Calculated properties

RbCuSb₂Se₂S₂ [Cmcm] by r2SCAN+rVV10 => average volume per atom 25.1 Å3/atom
LiAlH₄ [P3₁21] by r2SCAN meta-GGA => modulus of rigidity (G) 3.7 GPa, Young modulus 10 GPa